Relaxed structures from a DFT study of Ga on W's site at the 1/2⟨111⟩ 71° mixed dislocation in W (Im-3m)

They can include metastable forms and reference structures, such as a clean host or a free molecule. Learned potentials proposed many of the starting structures, and made any amorphous part.

The defect in the dipole's cell (GaW608), relaxed in PBEsol with the first 411 atoms held:
609
Lattice="37.532 0 -0.4553 1.2473 31.2353 0.4388 0 0 8.1959" pbc="T T T"
W 36.922 8.81 -0.157
W 25.342 1.913 -0.13
W 33.29 2.059 -0.055
W 29.279 4.149 -0.1
W 21.42 4.219 -0.142
W 37.208 4.397 -0.07
W 25.363 6.362 -0.116
W 33.159 6.452 -0.11
W 17.566 6.561 -0.118
W 29.231 8.595 -0.12
W 21.526 8.669 -0.101
W 17.797 11.057 -0.054
W 37.399 0.061 0.01
W 13.908 8.953 -0.039
W 6.756 9.249 0.12
W 10.371 11.446 0.058
W 6.653 13.708 0.131
W 2.994 11.273 0.212
W 22.564 31.059 0.244
W 3.523 6.744 0.343
W 30.574 30.956 0.372
W 3.838 2.419 0.469
W 34.691 28.949 0.456
W 7.911 0.322 0.568
W 7.907 4.784 0.565
W 15.943 0.062 0.672
W 20.04 2.066 0.737
W 11.978 2.424 0.666
W 35.546 11.012 0.735
W 27.98 1.911 0.811
W 24.043 4.155 0.781
W 31.907 4.207 0.823
W 16.131 4.413 0.751
W 27.957 6.356 0.797
W 20.171 6.474 0.792
W 35.771 6.537 0.798
W 12.288 6.76 0.789
W 24.091 8.611 0.802
W 31.803 8.641 0.783
W 16.423 8.842 0.838
W 20.313 10.959 0.836
W 35.968 2.169 0.872
W 12.826 11.303 0.92
W 16.62 13.393 0.892
W 16.709 17.959 0.935
W 9.076 9.259 1.008
W 9.16 13.718 0.997
W 12.926 15.843 0.955
W 9.161 18.182 1.005
W 5.337 20.39 1.029
W 12.977 20.359 0.983
W 1.452 22.523 1.033
W 16.852 22.491 0.982
W 9.16 22.655 1.008
W 13.052 24.835 1.013
W 5.264 24.85 1.003
W 1.271 26.945 0.972
W 17.036 26.93 1.043
W 9.16 27.111 1.008
W 5.193 29.272 0.968
W 13.122 29.267 1.047
W 5.451 11.428 1.072
W 1.678 13.475 1.123
W 5.385 15.907 1.051
W 1.591 18.018 1.079
W 21.138 28.942 1.104
W 1.912 8.925 1.174
W 25.244 30.956 1.188
W 2.36 4.516 1.311
W 6.277 6.861 1.318
W 33.258 31.059 1.315
W 2.561 0.18 1.399
W 6.558 2.53 1.437
W 37.383 29.07 1.386
W 10.575 0.283 1.526
W 14.682 2.297 1.61
W 10.719 4.663 1.593
W 22.698 1.971 1.667
W 30.627 1.967 1.747
W 26.66 4.128 1.707
W 18.784 4.309 1.671
W 34.549 4.293 1.742
W 22.768 6.404 1.702
W 30.556 6.389 1.712
W 14.949 6.658 1.708
W 26.66 8.584 1.707
W 18.968 8.748 1.732
W 34.368 8.715 1.682
W 11.452 9.096 1.848
W 15.3 11.17 1.795
W 15.421 15.735 1.838
W 7.911 11.514 1.931
W 11.654 13.638 1.864
W 7.902 15.95 1.929
W 11.69 18.141 1.892
W 15.507 20.279 1.878
W 7.886 20.421 1.924
W 4.017 22.598 1.932
W 11.729 22.629 1.912
W 15.649 24.765 1.923
W 7.863 24.883 1.917
W 3.912 27.032 1.891
W 11.777 27.084 1.933
W 7.839 29.327 1.903
W 4.376 9.074 2.019
W 4.16 13.613 1.998
W 4.102 18.114 1.963
W 15.78 29.173 1.978
W 19.877 31.177 2.043
W 0.517 11.131 2.072
W 27.909 30.916 2.146
W 0.861 6.637 2.158
W 35.952 31.177 2.249
W 5.245 0.282 2.342
W 1.129 2.289 2.257
W 5.096 4.655 2.27
W 9.261 2.533 2.429
W 13.256 0.18 2.469
W 17.369 2.176 2.541
W 9.531 6.867 2.54
W 25.342 1.913 2.602
W 29.279 4.149 2.632
W 21.42 4.219 2.59
W 13.451 4.529 2.555
W 25.363 6.362 2.616
W 33.159 6.452 2.622
W 17.566 6.561 2.614
W 29.231 8.595 2.612
W 21.526 8.669 2.631
W 36.922 8.81 2.575
W 37.399 0.061 2.742
W 33.29 2.059 2.677
W 37.208 4.397 2.662
W 13.908 8.953 2.693
W 17.797 11.057 2.678
W 14.137 13.515 2.74
W 10.371 11.446 2.79
W 10.42 15.925 2.807
W 14.206 18.062 2.78
W 6.628 18.173 2.849
W 10.435 20.409 2.82
W 6.588 22.644 2.835
W 14.294 22.57 2.815
W 2.66 24.786 2.824
W 10.456 24.877 2.831
W 6.541 27.09 2.815
W 2.529 29.18 2.769
W 10.478 29.326 2.844
W 6.756 9.249 2.852
W 2.994 11.273 2.944
W 6.653 13.708 2.863
W 2.88 15.809 2.904
W 2.798 20.323 2.869
W 14.401 27.02 2.856
W 18.451 29.062 2.905
W 22.564 31.059 2.976
W 3.523 6.744 3.075
W 30.574 30.956 3.104
W 3.838 2.419 3.201
W 34.69 28.949 3.188
W 7.911 0.322 3.3
W 7.907 4.784 3.297
W 15.943 0.062 3.404
W 11.978 2.424 3.398
W 27.98 1.911 3.543
W 20.04 2.066 3.469
W 24.043 4.155 3.513
W 16.131 4.413 3.483
W 27.957 6.356 3.529
W 20.171 6.474 3.524
W 35.771 6.537 3.53
W 12.288 6.76 3.521
W 24.091 8.611 3.534
W 31.803 8.641 3.515
W 35.546 11.012 3.467
W 35.968 2.169 3.604
W 31.907 4.207 3.555
W 16.423 8.842 3.57
W 20.313 10.959 3.568
W 16.62 13.393 3.624
W 9.076 9.259 3.741
W 12.826 11.303 3.652
W 9.16 13.718 3.729
W 12.926 15.843 3.687
W 16.709 17.959 3.667
W 9.161 18.182 3.737
W 12.977 20.359 3.715
W 16.852 22.491 3.714
W 9.16 22.655 3.74
W 13.052 24.835 3.745
W 5.264 24.85 3.735
W 1.271 26.945 3.704
W 9.16 27.111 3.74
W 5.193 29.272 3.7
W 5.451 11.428 3.804
W 5.385 15.907 3.783
W 1.591 18.018 3.811
W 5.337 20.39 3.761
W 1.452 22.523 3.765
W 17.036 26.93 3.775
W 21.138 28.942 3.835
W 13.122 29.267 3.779
W 1.912 8.925 3.906
W 1.678 13.475 3.855
W 25.244 30.956 3.92
W 2.36 4.516 4.043
W 6.277 6.861 4.05
W 33.258 31.059 4.047
W 2.561 0.18 4.131
W 37.383 29.07 4.118
W 6.558 2.53 4.169
W 10.576 0.283 4.258
W 14.682 2.297 4.342
W 10.719 4.663 4.325
W 22.698 1.971 4.399
W 26.66 4.128 4.439
W 18.784 4.309 4.403
W 22.768 6.404 4.434
W 30.556 6.389 4.444
W 14.949 6.658 4.44
W 26.66 8.584 4.439
W 34.368 8.715 4.414
W 30.627 1.967 4.479
W 34.549 4.293 4.474
W 18.968 8.748 4.464
W 15.3 11.17 4.526
W 11.452 9.096 4.58
W 11.655 13.638 4.596
W 15.421 15.735 4.57
W 11.69 18.141 4.624
W 15.507 20.279 4.61
W 11.729 22.629 4.644
W 7.863 24.883 4.649
W 3.912 27.032 4.623
W 7.839 29.327 4.635
W 7.911 11.514 4.663
W 4.16 13.613 4.73
W 7.902 15.95 4.661
W 4.102 18.114 4.695
W 7.886 20.421 4.656
W 4.017 22.598 4.664
W 15.649 24.765 4.655
W 11.777 27.084 4.665
W 15.78 29.173 4.71
W 4.376 9.074 4.751
W 0.517 11.131 4.804
W 19.877 31.177 4.775
W 0.861 6.637 4.89
W 27.908 30.916 4.878
W 1.129 2.289 4.989
W 5.096 4.655 5.002
W 35.952 31.177 4.981
W 5.245 0.282 5.074
W 13.256 0.18 5.201
W 9.261 2.533 5.161
W 25.342 1.913 5.334
W 17.369 2.176 5.273
W 21.42 4.219 5.322
W 13.451 4.529 5.287
W 25.363 6.362 5.348
W 17.566 6.561 5.346
W 9.53 6.866 5.272
W 29.231 8.595 5.344
W 36.922 8.81 5.307
W 33.29 2.059 5.409
W 29.279 4.149 5.364
W 37.207 4.397 5.394
W 33.159 6.452 5.354
W 21.526 8.669 5.363
W 13.908 8.953 5.425
W 17.797 11.057 5.41
W 37.399 0.061 5.474
W 10.371 11.446 5.522
W 14.137 13.515 5.472
W 10.42 15.925 5.539
W 14.206 18.062 5.511
W 14.294 22.57 5.547
W 6.541 27.09 5.547
W 2.529 29.18 5.501
W 6.756 9.249 5.584
W 6.653 13.708 5.595
W 2.88 15.809 5.636
W 6.628 18.173 5.581
W 2.798 20.323 5.601
W 10.435 20.409 5.552
W 6.588 22.644 5.567
W 2.66 24.786 5.556
W 10.456 24.877 5.563
W 14.401 27.02 5.588
W 18.451 29.062 5.637
W 10.478 29.326 5.576
W 2.994 11.273 5.676
W 22.564 31.059 5.708
W 3.523 6.744 5.807
W 30.574 30.956 5.836
W 3.838 2.419 5.933
W 34.69 28.949 5.92
W 7.911 0.322 6.032
W 7.907 4.784 6.029
W 15.943 0.062 6.136
W 11.978 2.424 6.13
W 20.04 2.066 6.201
W 24.043 4.155 6.245
W 16.131 4.413 6.215
W 31.803 8.641 6.246
W 35.546 11.012 6.199
W 27.98 1.911 6.275
W 35.968 2.169 6.336
W 31.907 4.207 6.287
W 27.957 6.356 6.261
W 20.171 6.474 6.256
W 35.771 6.537 6.262
W 12.288 6.76 6.253
W 24.091 8.611 6.266
W 16.423 8.842 6.302
W 20.313 10.959 6.3
W 12.826 11.303 6.384
W 16.62 13.393 6.356
W 12.926 15.843 6.419
W 16.709 17.959 6.399
W 12.977 20.359 6.447
W 16.852 22.491 6.446
W 1.271 26.945 6.436
W 5.193 29.272 6.432
W 9.076 9.26 6.472
W 5.451 11.428 6.536
W 9.16 13.718 6.46
W 5.385 15.907 6.515
W 1.591 18.018 6.543
W 9.161 18.182 6.469
W 5.337 20.39 6.493
W 1.452 22.523 6.497
W 9.16 22.655 6.472
W 13.052 24.835 6.477
W 5.264 24.85 6.467
W 17.036 26.93 6.507
W 9.16 27.111 6.472
W 13.122 29.267 6.511
W 1.912 8.925 6.638
W 1.678 13.475 6.587
W 21.138 28.942 6.567
W 25.244 30.956 6.652
W 2.36 4.516 6.775
W 6.277 6.861 6.782
W 33.258 31.059 6.779
W 2.561 0.18 6.863
W 6.558 2.53 6.901
W 37.383 29.07 6.85
W 10.575 0.283 6.99
W 22.698 1.971 7.132
W 14.682 2.297 7.074
W 18.784 4.309 7.135
W 10.719 4.663 7.057
W 34.368 8.715 7.146
W 30.627 1.967 7.211
W 26.66 4.128 7.171
W 34.549 4.293 7.206
W 22.768 6.404 7.166
W 30.556 6.389 7.176
W 14.949 6.658 7.172
W 26.66 8.584 7.171
W 18.968 8.748 7.196
W 11.452 9.096 7.312
W 15.3 11.17 7.259
W 11.654 13.638 7.328
W 15.421 15.735 7.302
W 15.507 20.279 7.342
W 7.911 11.514 7.395
W 7.902 15.95 7.393
W 4.102 18.114 7.427
W 11.69 18.141 7.356
W 7.886 20.421 7.388
W 4.017 22.598 7.396
W 11.729 22.629 7.376
W 15.649 24.765 7.387
W 7.863 24.883 7.381
W 3.912 27.032 7.355
W 11.777 27.084 7.397
W 15.78 29.173 7.442
W 7.839 29.327 7.367
W 4.376 9.074 7.483
W 0.517 11.131 7.536
W 4.16 13.613 7.462
W 19.877 31.177 7.507
W 0.861 6.637 7.622
W 27.909 30.916 7.61
W 1.129 2.289 7.721
W 5.096 4.655 7.734
W 35.952 31.177 7.713
W 5.245 0.282 7.806
W 13.256 0.18 7.933
W 9.261 2.532 7.893
W 17.369 2.176 8.005
W 13.451 4.529 8.019
W 9.531 6.866 8.004
W 14.137 13.515 8.204
W 14.206 18.062 8.244
W 2.529 29.18 8.234
W 10.42 15.925 8.271
W 6.628 18.173 8.313
W 2.798 20.323 8.333
W 10.435 20.409 8.284
W 6.588 22.644 8.299
W 14.294 22.57 8.279
W 2.66 24.786 8.288
W 10.456 24.877 8.295
W 14.401 27.02 8.32
W 6.541 27.09 8.279
W 10.478 29.326 8.308
W 2.88 15.809 8.368
W 18.451 29.062 8.369
W 33.022 10.915 -0.154
W 36.725 13.341 -0.214
W 25.385 10.831 -0.106
W 29.192 13.068 -0.135
W 21.614 13.178 -0.065
W 26.283 24.363 0.167
W 22.369 26.71 0.158
W 26.56 28.704 0.285
W 30.723 26.582 0.447
W 35.299 20.107 0.645
W 34.959 24.601 0.557
W 31.717 13.127 0.749
W 35.431 15.555 0.689
W 31.659 17.627 0.718
W 31.439 22.163 0.696
W 27.934 10.819 0.79
W 24.131 13.101 0.823
W 27.919 15.287 0.785
W 24.167 17.602 0.847
Ga 27.91 19.712 0.784
W 20.401 15.505 0.875
W 20.525 20.07 0.916
W 24.375 22.142 0.864
W 20.871 24.58 1.004
W 25.102 26.575 1.118
W 29.261 28.706 1.278
W 29.546 24.37 1.401
W 33.46 26.722 1.404
W 37.806 20.227 1.523
W 33.904 22.312 1.542
W 37.581 24.701 1.461
W 34.229 13.222 1.635
W 37.92 15.685 1.57
W 34.139 17.765 1.592
W 30.483 10.849 1.685
W 22.843 10.88 1.73
W 26.659 13.059 1.709
W 30.435 15.331 1.666
W 26.655 17.505 1.724
W 30.386 19.807 1.65
W 26.745 21.989 1.704
W 19.112 13.28 1.779
W 22.897 15.398 1.758
W 19.202 17.847 1.821
W 22.998 19.937 1.796
W 19.4 22.397 1.875
W 23.53 24.478 1.921
W 19.689 26.826 1.962
W 23.842 28.814 2.047
W 27.913 26.449 2.148
W 31.981 28.82 2.246
W 36.145 26.841 2.33
W 36.43 22.428 2.417
W 32.296 24.494 2.373
W 36.726 13.342 2.518
W 32.938 15.432 2.542
W 36.627 17.897 2.473
W 32.822 19.967 2.504
W 25.385 10.83 2.626
W 33.022 10.917 2.577
W 29.192 13.067 2.597
W 25.401 15.314 2.639
W 29.157 17.555 2.568
W 25.477 19.792 2.633
W 29.062 21.958 2.585
W 21.614 13.178 2.666
W 17.911 15.62 2.722
W 21.687 17.725 2.704
W 18.025 20.183 2.768
W 21.916 22.286 2.752
W 18.255 24.678 2.831
W 26.275 24.372 2.9
W 22.37 26.711 2.89
W 26.56 28.705 3.016
W 30.722 26.582 3.178
W 34.958 24.601 3.289
W 35.431 15.555 3.422
W 35.304 20.108 3.377
W 31.438 22.172 3.432
W 27.934 10.82 3.522
W 31.717 13.126 3.483
W 27.92 15.287 3.519
W 31.659 17.623 3.453
W 27.911 19.722 3.538
W 24.13 13.098 3.555
W 20.402 15.505 3.607
W 24.167 17.603 3.582
W 20.523 20.07 3.649
W 24.373 22.144 3.595
W 20.873 24.58 3.737
W 25.1 26.578 3.853
W 29.26 28.707 4.01
W 29.545 24.365 4.125
W 33.46 26.722 4.135
W 37.581 24.701 4.193
W 37.92 15.685 4.301
W 34.139 17.767 4.323
W 37.803 20.226 4.256
W 33.904 22.312 4.272
W 30.482 10.848 4.416
W 26.658 13.059 4.44
W 34.23 13.222 4.366
W 30.431 15.34 4.392
W 26.66 17.517 4.448
W 30.371 19.813 4.374
W 26.749 21.984 4.431
W 22.843 10.881 4.462
W 19.112 13.28 4.51
W 22.897 15.396 4.488
W 23.006 19.937 4.52
W 19.201 17.846 4.552
W 19.398 22.397 4.606
W 23.534 24.48 4.652
W 19.689 26.826 4.694
W 23.842 28.814 4.779
W 27.912 26.447 4.881
W 31.981 28.819 4.978
W 36.43 22.429 5.15
W 32.295 24.495 5.108
W 36.144 26.841 5.062
W 36.627 17.897 5.206
W 32.815 19.966 5.239
W 33.022 10.917 5.31
W 29.193 13.068 5.33
W 36.725 13.342 5.251
W 32.937 15.43 5.276
W 29.167 17.527 5.315
W 29.061 21.994 5.331
W 25.386 10.83 5.358
W 21.614 13.178 5.399
W 25.405 15.322 5.374
W 21.687 17.728 5.437
W 25.448 19.796 5.387
W 17.911 15.62 5.455
W 18.026 20.182 5.5
W 21.917 22.284 5.484
W 26.285 24.359 5.639
W 18.255 24.678 5.563
W 22.368 26.71 5.622
W 26.56 28.705 5.749
W 30.725 26.585 5.908
W 34.957 24.602 6.02
W 35.301 20.108 6.108
W 31.718 13.124 6.213
W 27.916 15.287 6.247
W 35.43 15.555 6.153
W 31.659 17.628 6.18
W 27.909 19.721 6.223
W 31.442 22.165 6.161
W 27.934 10.82 6.254
W 24.131 13.1 6.286
W 20.401 15.506 6.339
W 24.168 17.598 6.309
W 24.377 22.152 6.325
W 20.52 20.07 6.38
W 20.872 24.58 6.468
W 25.102 26.574 6.582
W 29.261 28.707 6.742
W 29.555 24.378 6.863
W 37.581 24.701 6.925
W 33.459 26.723 6.868
W 37.92 15.684 7.034
W 37.805 20.227 6.988
W 33.905 22.313 7.005
W 30.483 10.848 7.149
W 34.229 13.221 7.099
W 30.435 15.331 7.127
W 34.139 17.764 7.056
W 30.342 19.809 7.127
W 22.844 10.881 7.195
W 26.659 13.059 7.173
W 19.112 13.28 7.243
W 22.896 15.398 7.222
W 26.67 17.545 7.194
W 26.749 21.948 7.177
W 19.201 17.847 7.285
W 22.998 19.938 7.255
W 19.399 22.397 7.339
W 23.533 24.478 7.386
W 19.689 26.826 7.426
W 23.842 28.815 7.512
W 27.911 26.449 7.613
W 31.981 28.819 7.711
W 32.298 24.493 7.838
W 36.144 26.841 7.794
W 36.626 17.898 7.937
W 36.429 22.428 7.881
W 32.937 15.432 8.006
W 29.172 17.514 8.039
W 32.823 19.966 7.964
W 25.401 15.313 8.099
W 25.434 19.79 8.11
W 29.066 22 8.058
W 17.911 15.62 8.186
W 21.687 17.726 8.168
W 18.023 20.183 8.233
W 21.917 22.285 8.215
W 18.255 24.678 8.295
